Simulation summary

formula	symmetry	case	functional	remark	result
alpha-Ga2O3	-	As_{O}, As shifted off its lattice site (interstitial-like, adjacent vacancy), net defect charge +5, no phonon scattering by carriers, direction-averaged	HSE06 (partly with r²SCAN force constants) + T-matrix and Boltzmann transport	the same calculation in r2SCAN missed its lab check on dopants that give free carriers; the defect's scattering is probably a little low; rough, as a distortion around the defect is nearly unstable	phononic thermal conductivity at 300 K with 1 × 10¹⁷ defects per cubic centimeter 14.7 W/(m·K); κ_lat(300 K) at a defect concentration of 1×10¹⁸ cm⁻³ 14.5 W/(m·K); κ_lat(300 K) at a defect concentration of 1×10¹⁹ cm⁻³ 13.0 W/(m·K); lattice thermal conductivity κL (300 K, 1e20 defects/cm³) 7.91 W/(m·K)
α-Al2O3	-	Cu_{i}, 1 × 10²⁰ cm⁻³ defects in the +2 charge state, 1 unpaired electron each, excluding scattering by free carriers	PBEsol (partly with r²SCAN force constants) + T-matrix and Boltzmann transport	the same calculation in r2SCAN missed its lab check on dopants that give free carriers; the defect's scattering is probably a little low; leaves out scattering by the defect's spin or reorientation; sensitive to a small gap between the defect's levels	κL (⊥ c, 300 K) 25.2 W/(m·K); lattice thermal conductivity along the c axis at 300 K 25.5 W/(m·K)
AlN	-	Co_{Al}, defect conc. 1E20/cm3, q = +1, 5 unpaired e⁻, directional avg., excl. free-carrier scattering	HSE06 (partly with r²SCAN force constants) + T-matrix and Boltzmann transport	the same calculation in r2SCAN missed its lab check on dopants that give free carriers; the defect's scattering is probably a little low; leaves out scattering by the defect's spin or reorientation	phonon thermal conductivity at 300 K with defect-induced force-constant changes but no mass difference 285 W/(m·K)
3C-SiC	F-43m	Pt_{Si}, 1 × 10²⁰ cm⁻³ defects in the +1 charge state, 1 unpaired electron each, excluding scattering by free carriers	r²SCAN + T-matrix and Boltzmann transport	this method missed its lab check on dopants that give free carriers; the defect's scattering is probably a little low; leaves out scattering by the defect's spin or reorientation; rough, as its electronic state depends on the k-points; sensitive to a small gap between the defect's levels	phonon thermal conductivity at 300 K with defect-induced force-constant changes but no mass difference 106 W/(m·K)
zinc-blende GaP	F-43m	interstitial C, charge +1, 1 unpaired electron, no free-carrier scattering, 1e20 defects/cm³	PBEsol (partly with r²SCAN force constants) + T-matrix and Boltzmann transport	the same calculation in r2SCAN missed its lab check on dopants that give free carriers; the defect's scattering is probably a little low; leaves out scattering by the defect's spin or reorientation; from a small supercell, whose images affect the defect strongly	LTC at 300 K with the defect modelled as massless and altering only the interatomic force constants 32.0 W/(m·K)
ZnSe	-	Sb_{Se}, 1×10²⁰ cm⁻³ of defects in the -1 charge state, neglecting phonon-carrier scattering	r²SCAN + T-matrix and Boltzmann transport	this method missed its lab check on dopants that give free carriers; the change in the bonds probably reaches beyond the atoms calculated	κL (300 K, defect mass perturbation only) 17.3 W/(m·K)
InN	-	Zr_{In}, defects of charge +1 at 1×10²⁰ cm⁻³, no scattering by free electrons or holes, mean over crystal directions	HSE06 (partly with r²SCAN force constants) + T-matrix and Boltzmann transport	the same calculation in r2SCAN missed its lab check on dopants that give free carriers; the defect's scattering is probably a little low	phonon thermal conductivity at 300 K with defect-induced force-constant changes but no mass difference 101 W/(m·K)
zinc-blende InAs	F-43m	Sn on As's site, charge +1, 2 unpaired electrons, no free-carrier scattering	r²SCAN + T-matrix and Boltzmann transport	this method missed its lab check on dopants that give free carriers; the defect's scattering is probably a little low; leaves out scattering by the defect's spin or reorientation; rough, as its electronic state depends on the k-points; the host's gap nearly or wholly closes in this functional; sensitive to a small gap between the defect's levels	phononic thermal conductivity at 300 K with 1 × 10¹⁷ defects per cubic centimeter 24.1 W/(m·K); κ_lat(300 K) at a defect concentration of 1×10¹⁸ cm⁻³ 23.6 W/(m·K); κ_lat(300 K) at a defect concentration of 1×10¹⁹ cm⁻³ 20.1 W/(m·K); lattice thermal conductivity κL (300 K, 1e20 defects/cm³) 12.0 W/(m·K); lattice part of the thermal conductivity at 300 K with 1 × 10²¹ defects per cm³ 5.21 W/(m·K)
bixbyite In2O3	Ia-3	N_{i}, 1×10²⁰ cm⁻³ of defects in the +3 charge state, neglecting phonon-carrier scattering	PBEsol (partly with r²SCAN force constants) + T-matrix and Boltzmann transport	the same calculation in r2SCAN missed its lab check on dopants that give free carriers; the defect's scattering is probably a little low; rough, as an atom is too loosely held to be harmonic	lattice thermal conductivity κL at 300 K for a boundary mean free path of 20 nm 2.94 W/(m·K); lattice thermal conductivity κL at 300 K for a boundary mean free path of 100 nm 4.38 W/(m·K); lattice thermal conductivity κL at 300 K for a boundary mean free path of 1000 nm 6.89 W/(m·K)
BN	F-43m	Al_{i}, 1×10²⁰ cm⁻³ of defects in the +1 charge state, neglecting phonon-carrier scattering	r²SCAN + T-matrix and Boltzmann transport	this method missed its lab check on dopants that give free carriers; the defect's scattering is probably a little low	lattice thermal conductivity κL at 300 K for a boundary mean free path of 20 nm 46.7 W/(m·K); lattice thermal conductivity κL at 300 K for a boundary mean free path of 100 nm 92.1 W/(m·K); lattice thermal conductivity κL at 300 K for a boundary mean free path of 1000 nm 134 W/(m·K)
wurtzite ZnO	P63mc	Pt on Zn's site, charge -1, 1 unpaired electron, Pt relaxed off the site, no free-carrier scattering, 1e20 defects/cm³, averaged over directions	HSE06 (partly with r²SCAN force constants) + T-matrix and Boltzmann transport	the same calculation in r2SCAN missed its lab check on dopants that give free carriers; the defect's scattering is probably a little low; leaves out scattering by the defect's spin or reorientation	lattice thermal conductivity κL at 300 K for a boundary mean free path of 20 nm 8.18 W/(m·K); lattice thermal conductivity κL at 300 K for a boundary mean free path of 100 nm 12.8 W/(m·K); lattice thermal conductivity κL at 300 K for a boundary mean free path of 1000 nm 17.2 W/(m·K)
Si	-	Cu_{i}, charge 0, 1 unpaired e⁻, defect conc. 1E20/cm³	r²SCAN + T-matrix and Boltzmann transport	this method missed its lab check; leaves out scattering by the defect's spin or reorientation; sensitive to a small gap between the defect's levels	LTC at 300 K with the defect modelled as massless and altering only the interatomic force constants 116 W/(m·K)
Ge	-	P_{i}, 1×10²⁰ cm⁻³ of defects in the -1 charge state, neglecting phonon-carrier scattering	r²SCAN + T-matrix and Boltzmann transport	this method missed its lab check on dopants that give free carriers; rough, as its electronic state depends on the k-points; rough, as an atom is too loosely held to be harmonic; sensitive to a small gap between the defect's levels	LTC at 300 K with the defect modelled as massless and altering only the interatomic force constants 35.4 W/(m·K)
c-BP	-	N_{i}, 1×10²⁰ cm⁻³ of defects in the -1 charge state, neglecting phonon-carrier scattering	PBEsol (partly with r²SCAN force constants) + T-matrix and Boltzmann transport	the same calculation in r2SCAN missed its lab check on dopants that give free carriers; may not be converged in the phonon mesh; from a small supercell, whose images affect the defect strongly; rough, as an atom is too loosely held to be harmonic	LTC at 300 K with the defect modelled as massless and altering only the interatomic force constants 243 W/(m·K)
ZnInGaO4	R3m	Gd_{Ga}, ordered structure, neutral defect, directionally averaged	HSE06 (partly with r²SCAN force constants) + T-matrix and Boltzmann transport	the same calculation in r2SCAN missed its lab check; the real, disordered material conducts heat much less well	phononic thermal conductivity at 300 K with 1 × 10¹⁷ defects per cubic centimeter 24.6 W/(m·K); κ_lat(300 K) at a defect concentration of 1×10¹⁸ cm⁻³ 24.5 W/(m·K); κ_lat(300 K) at a defect concentration of 1×10¹⁹ cm⁻³ 23.7 W/(m·K); lattice thermal conductivity κL (300 K, 1e20 defects/cm³) 19.8 W/(m·K); lattice part of the thermal conductivity at 300 K with 1 × 10²¹ defects per cm³ 12.1 W/(m·K)
beta-Si3N4	-	C_{i}, defects of charge -2 at 1×10²⁰ cm⁻³, no scattering by free electrons or holes, mean over crystal directions	r²SCAN + T-matrix and Boltzmann transport	this method missed its lab check on dopants that give free carriers; the defect's scattering is probably a little low; this method makes the pure crystal's conductivity far too high	LTC at 300 K with the defect modelled as massless and altering only the interatomic force constants 84.5 W/(m·K)
rutile SnO2	-	Be_{Sn}, 1E20 defects/cm3 of charge -2, Be relaxes away from the ideal site, no phonon scattering by carriers, direction-averaged	r²SCAN + T-matrix and Boltzmann transport	this method missed its lab check on dopants that give free carriers	κL (300 K, defect mass perturbation only) 39.8 W/(m·K)
InP	-	Ba_{In}, 1×10²⁰ cm⁻³ of defects in the -1 charge state, neglecting phonon-carrier scattering	r²SCAN + T-matrix and Boltzmann transport	this method missed its lab check on dopants that give free carriers; rough, as an atom is too loosely held to be harmonic; its structure depends on the supercell's size	κL (300 K, defect mass perturbation only) 55.0 W/(m·K)
zinc-blende AlAs	F-43m	Cr on Al's site, charge -1, 4 unpaired electrons, no free-carrier scattering, 1e20 defects/cm³	PBEsol (partly with r²SCAN force constants) + T-matrix and Boltzmann transport	the same calculation in r2SCAN missed its lab check on dopants that give free carriers; the defect's scattering is probably a little low; leaves out scattering by the defect's spin or reorientation; from a small supercell, whose images affect the defect strongly; sensitive to a small gap between the defect's levels	phonon thermal conductivity at 300 K with defect-induced force-constant changes but no mass difference 20.4 W/(m·K)
zinc-blende GeSi	F-43m	interstitial Fe, ordered model, charge +1, 3 unpaired electrons, no free-carrier scattering, 1e20 defects/cm³	r²SCAN + T-matrix and Boltzmann transport	this method missed its lab check on dopants that give free carriers; leaves out scattering by the defect's spin or reorientation; rough, as its electronic state depends on the k-points; the real, disordered material conducts heat much less well	lattice thermal conductivity κL at 300 K for a boundary mean free path of 20 nm 8.16 W/(m·K); lattice thermal conductivity κL at 300 K for a boundary mean free path of 100 nm 17.2 W/(m·K); lattice thermal conductivity κL at 300 K for a boundary mean free path of 1000 nm 31.3 W/(m·K)
MgO	-	Bi_{Mg}, charge state +3, free-carrier scattering neglected	PBEsol (partly with r²SCAN force constants) + T-matrix and Boltzmann transport	the same calculation in r2SCAN missed its lab check on dopants that give free carriers; the defect's scattering is probably a little low	phononic thermal conductivity at 300 K with 1 × 10¹⁷ defects per cubic centimeter 54.2 W/(m·K); κ_lat(300 K) at a defect concentration of 1×10¹⁸ cm⁻³ 53.7 W/(m·K); κ_lat(300 K) at a defect concentration of 1×10¹⁹ cm⁻³ 49.5 W/(m·K); lattice thermal conductivity κL (300 K, 1e20 defects/cm³) 32.2 W/(m·K); lattice part of the thermal conductivity at 300 K with 1 × 10²¹ defects per cm³ 10.7 W/(m·K)
m-HfO2	-	Er_{Hf}, defects of charge -1 at 1×10²⁰ cm⁻³, no scattering by free electrons or holes, mean over crystal directions	PBEsol (partly with r²SCAN force constants) + T-matrix and Boltzmann transport	the same calculation in r2SCAN missed its lab check on dopants that give free carriers; the host's anharmonic force constants fit less well than usual	κL (300 K, defect mass perturbation only) 13.1 W/(m·K)
diamond (C)	-	Ar_{i}, neutral charge state	r²SCAN + T-matrix and Boltzmann transport	this method missed its lab check; rough, as it's largely extrapolated to long waves	lattice part of the thermal conductivity at 300 K with 1 × 10²¹ defects per cm³ 207 W/(m·K)
AlSb	-	Fe_{Al}, q = -1, S = 4/2, without phonon–carrier scattering, n_def = 1×10²⁰ cm⁻³	r²SCAN + T-matrix and Boltzmann transport	this method missed its lab check on dopants that give free carriers; the defect's scattering is probably a little low; leaves out scattering by the defect's spin or reorientation	phonon thermal conductivity at 300 K with defect-induced force-constant changes but no mass difference 35.8 W/(m·K)